Computed values

## copper vanadium sulfide CuV2S6 (No. 12)
rev-vdW-DF2 results
remark: doubtful
electronic DOS in a window of about ±0.2 eV centered on the Fermi energy: 0.463 states/eV per atom

## intermetallic Au7Cu2 (No. 12)
BEEF-vdW results
electronic DOS in a window of about ±0.2 eV centered on the Fermi energy: 0.300 states/eV per atom

## Ta4Ga3Al (Pmm2), +1% uniaxial strain along [001]
r2SCAN+SOC results
electronic DOS in a window of about ±0.2 eV centered on the Fermi energy: 0.211 states/eV per atom

## chromium nickel boride Cr2NiB2 (No. 71)
vdW-DF-cx results
electronic DOS in a window of about ±0.2 eV centered on the Fermi energy: 0.570 states/eV per atom

## hafnium indium phosphide Hf3InP (No. 63), uniaxial [010] strain of +2.4%
DFT-PBEsol results
electronic DOS in a window of about ±0.2 eV centered on the Fermi energy: 0.712 states/eV per atom
energy relative to the unstrained structure: 2.540 meV per atom
uniaxial stress σ (positive in tension): 1.818 GPa

## intermetallic Ti2Ni4InGa (No. 123)
hybrid DFT (HSE06) results
remark: doubtful: it relaxed to a cell whose proportions differ from the given one's by over 8%
electronic DOS in a window of about ±0.2 eV centered on the Fermi energy: 0.575 states/eV per atom

## iron silicide Fe5Si (No. 12), without spin polarization
DFT (LDA) results
electronic DOS in a window of about ±0.2 eV centered on the Fermi energy: 1.516 states/eV per atom
ΔE relative to the FM-initialized calculation: 32.13 meV per Fe atom

## intermetallic NbIr2Al (No. 225)
hybrid DFT (HSE06) results
electronic DOS in a window of about ±0.2 eV centered on the Fermi energy: 0.939 states/eV per atom

## titanium arsenide Ti3As (No. 223)
SOGGA results
electronic DOS in a window of about ±0.2 eV centered on the Fermi energy: 1.459 states/eV per atom

## GaB4P5 (No. 160)
MS-B86bl results
electronic DOS in a window of about ±0.2 eV centered on the Fermi energy: 0.069 states/eV per atom

## Ru5CoNi2 (I4/mmm), at 16 GPa
DFT-PBEsol results
electronic DOS in a window of about ±0.2 eV centered on the Fermi energy: 1.080 states/eV per atom
spin polarization near the Fermi level: -4.80 %
maximum atom-resolved spin moment: 1.148 μB

## intermetallic Fe3CoPd4 (No. 123)
N12 results
electronic DOS in a window of about ±0.2 eV centered on the Fermi energy: 0.853 states/eV per atom
spin polarization near the Fermi level: -71.66 %
maximum atom-resolved spin moment: 2.798 μB

## calcium silver germanide CaAg6Ge2 (No. 123), under biaxial strain of +1% in the (001) plane
SOGGA results
electronic DOS in a window of about ±0.2 eV centered on the Fermi energy: 0.267 states/eV per atom
energy relative to the unstrained structure: 0.831 meV per atom
⟨σ∥⟩ (tension positive): 0.823 GPa

## PtZrSe3Te (Pm), +1.5% uniaxial strain along [001], other dimensions held
r2SCAN+rVV10 results
electronic DOS in a window of about ±0.2 eV centered on the Fermi energy: 0.128 states/eV per atom
energy relative to the unstrained structure: 1.591 meV per atom
uniaxial stress σ (positive in tension): 1.442 GPa

## vanadium selenide VSe (No. 194)
TASK results
remark: not the ground state
electronic DOS in a window of about ±0.2 eV centered on the Fermi energy: 0.257 states/eV per atom
mean magnitude of the group velocity on the Fermi surface: 1.690 10⁵ m/s
spin polarization near the Fermi level: 100 %
maximum atom-resolved spin moment: 2.787 μB

## intermetallic Mn4Co3Al (No. 71)
DFT-PBEsol results
electronic DOS in a window of about ±0.2 eV centered on the Fermi energy: 1.438 states/eV per atom
spin polarization near the Fermi level: -9.31 %
maximum atom-resolved spin moment: 1.689 μB